Simulation summary

Calculations on RbAlS₂ in Ama2, no. 40 with SevenNet-0+D3(BJ) (machine-learned potential) yield an incompressibility of 12 GPa.